Crystal; Symmetry; Case; Method; Remark; Surface energy σ [J m-2]
CeY3S6; P21/m; (010) surface, 7.8 Å film; GGA-PBEsol; -; 0.86
RbO₄Br(100) slab; No. 62; 14.1 Å film; SCAN; doubtful: it includes the strain energy of another functional's geometry; 0.21
In₂VO₅(010) slab; No. 63; 10.7 Å film; HISS; doubtful: it includes the strain energy of another functional's geometry; 1.32
BiO2; C2/c; (001) surface, 9.3 Å film; r²SCAN; -; 1.26
CdZn₂Se₃(010) slab; No. 9; 18.4 Å film; Stillinger-Weber (force field); -; 0.87
SrMnSi(100) slab; No. 129; 3.9 Å film; GGA-PBEsol; -; 1.23
BaPdCuSb₂(100) slab; No. 129; 7.0 Å film; PET-MAD-S 1.6 (machine-learned potential); -; 0.70
SrMgPt₂Sn(100) slab; No. 119; 4.3 Å film; GGA-PBEsol; -; 1.04
ZrAl2Si; I4/mmm; (100) surface, 7.7 Å film; GGA-PBEsol; -; 1.77
Sr₂Ag₂In(010) slab; No. 15; 12.2 Å film; PET-MAD-S 1.6 (machine-learned potential); -; 0.73
BiF3; Pnma; (100) surface, 16.3 Å film; GGA-PBEsol; -; 0.54
In₂GaP₂Sb(100) slab; No. 119; 4.2 Å film; r²SCAN; -; 0.47
Ni2CuAl2; P3m1; (11-20) surface, 7.9 Å film; GGA-PBEsol; -; 1.77
LaPtPdIn(112̄0) slab; No. 160; 4.6 Å film; HSE; doubtful: it includes the strain energy of another functional's geometry; 1.05
Hf₃RhCo₂(100) slab; No. 65; 9.0 Å film; optPBE-vdW; doubtful: it includes the strain energy of another functional's geometry; 1.62
Ti₃GaAl₂(100) slab; No. 12; 12.6 Å film; SevenNet-0 (machine-learned potential); -; 1.85